{"compound": "single gas-phase pair of neutral Co and Y atoms", "system": "lowest electronic state found, head-on collision, by centre-of-mass energy", "method": "scalar-relativistic ωB97M-V", "remark": "not checked against measurements", "r_min(E = 1 eV) [Å]": 1.659, "r_min(E = 3 eV) [Å]": 1.560, "r_min(E = 10 eV) [Å]": 1.404, "r_min(E = 30 eV) [Å]": 1.223, "r_min(E = 100 eV) [Å]": 0.997, "r_min(E = 300 eV) [Å]": 0.797}
{"compound": "bare Co(0001)", "system": "ordered monolayer of the alkyne C6H10 (R-C≡CH → RCC* + ½ H2, R = butyl), 3.81 molecules per nm², 1 per cell", "method": "optB88-vdW on rev-vdW-DF2 geometries", "remark": "not checked against measurements", "monolayer formation energy per molecule from the uncoated substrate and the vapor (negative values favorable) [eV]": -2.24}
{"compound": "nitrided SiO₂ layer on (001)-oriented Si", "system": "O atom (bonded to 2 Si at 1.63 to 1.64 Å with an angle of 142°; 3.2 Å from the defect's centre; 1.7 Å into the amorphous SiO2 from the interface) at a Si dangling bond (backed by three Si, a model of the Pb1 centre) (charge 0; spin moment 1 μB; 0.6 Å into the Si from the interface) in a stack", "method": "PBEsol ΔSCF on HSE06 geometries", "remark": "atoms' shifts narrowly missed their lab check; one small model of the interface", "O 1s chemical shift due to initial-state effects, relative to the same atom in the defect-free system [eV]": -0.01, "contribution of final-state screening to the oxygen 1s XPS shift compared with the same atom without the defect [eV]": -0.04}
{"compound": "niobium at the Σ13 (510)[001] symmetric tilt boundary of body-centered cubic Mo", "system": "substituting for Mo 1.6 Å from the boundary plane, one solute atom per 0.76 nm²", "method": "r2SCAN", "remark": "this method missed its lab check", "segregation energy relative to a substitutional site in bulk Mo (negative = favorable segregation) [eV]": 0.00}
{"compound": "two-step (AB) thermal ALD of Ru on single-crystal Ru(0001), A = RuF₅, B = CH₃CH₂OH", "system": "doses: 10 Pa for 2 s then 100 Pa for 10 s, with 5 s purges", "method": "a mean-field microkinetic model on rev-vdW-DF2 (worse than guessing on published processes)", "remark": "this model missed its lab check; no growth of Ru; that may be false, as this functional puts deposition too far uphill; the outcome rests on a by-product's vapour pressure, which is very unsure", "net Ru loading per cycle at T = 100 °C [atoms/nm²]": 0.00}
{"compound": "GaP", "system": "W-for-Ga substitution (W_Ga), charge -1, no free-carrier scattering, 1e20 defects/cm³", "method": "HSE06 (partly with r²SCAN force constants) + T-matrix and Boltzmann transport", "remark": "the same calculation in r2SCAN missed its lab check on dopants that give free carriers; the defect's scattering is probably a little low; from a small supercell, whose images affect the defect strongly", "average inverse relaxation time for phonon-defect scattering at 0.5 THz [ns⁻¹]": 0.026, "average inverse relaxation time for phonon-defect scattering at 1 THz [ns⁻¹]": 0.48, "average inverse relaxation time for phonon-defect scattering at 1.5 THz [ns⁻¹]": 3.3, "average inverse relaxation time for phonon-defect scattering at 2 THz [ns⁻¹]": 21, "average inverse relaxation time for phonon-defect scattering at 3 THz [ns⁻¹]": 60}
{"compound": "amorphous In-Zn mixed oxide with a molar In-to-Zn ratio of 1:1", "system": "In atom (with a share of the trapped electrons; neighbours O at 2.16, 2.21 and 2.26 Å; nearest metal Zn at 2.74 Å; 2.02 Å from the defect) at an O vacancy (charge 0; the missing O was bonded to 3 In and 1 Zn; nearest metals Zn at 1.8 Å, In at 2.0 Å, In at 2.5 Å, In at 2.7 Å and Zn at 2.8 Å)", "method": "LAK on r²SCAN geometries", "remark": "such values missed their lab check, which had only other elements; a learned potential made the glass", "¹¹⁵In quadrupolar coupling constant C_Q [MHz]": -337, "asymmetry η_Q of the quadrupole coupling tensor": 0.22}
{"compound": "A15 Mo₃Ge", "method": "TASK", "remark": "not checked against measurements", "total Fermi surface area, summed over both spins [Å⁻²]": 32.5, "⟨v_F⟩ [×10⁵ m/s]": 6.82, "electronic density of states at the Fermi energy, N(E_F) [states/(eV atom)]": 0.456}
{"compound": "reaction Ni(iPr-dad)2* → Ni(CH3CH(CH3)NCHCHNC(CH3)CH3)(iPr-dad)* + H* on Ni/Si-terminated NiSi(111) precovered with 13.0 Si per nm²", "system": "1.54 nm² cell, iPr-dad: 1,4-diisopropyl-1,4-diazabutadiene", "method": "optB88-vdW//rev-vdW-DF2", "remark": "the same calculation in rev-vdW-DF2 missed its lab check on clean surfaces' barriers; the search may have missed a lower arrangement of the layer", "forward barrier E_a,fwd, referenced to the adsorbed reactant [eV]": 0.61, "transition-state energy referenced to the vapor-phase reactant [eV]": -0.88}
{"compound": "gaseous PH2(OMe)", "system": "name: methoxyphosphine", "method": "PBE0-D3(BJ)//ωB97X-D3(BJ)", "remark": "not checked against measurements", "vertical ionization potential [eV]": 9.89, "adiabatic IP [eV]": 8.75}
{"compound": "ZnO", "system": "Mn-for-Zn substitution (Mn_Zn), net spin 3 μB at charge +2 and 4 μB at charge +1", "method": "HISS + one-dimensional multiphonon theory with HSE06 coupling", "remark": "from an extrapolated curve; other routes probably dominate; such values missed their lab check badly, and real capture can be far faster", "electron trapping cross-section at 300 K, direct multiphonon mechanism, trap charge +2 before capture [cm²]": 1e-22}
{"compound": "H interstitial in amorphous In-Ga-Zn-O (In:Ga:Zn = 2:3:1)", "method": "DD-PBE0", "remark": "a learned potential made the glass; the activation energy is too high, to judge by measurements", "spread (σ) between samples of the long-range migration energy barrier from the most stable site, charge +1 [eV]": 0.08}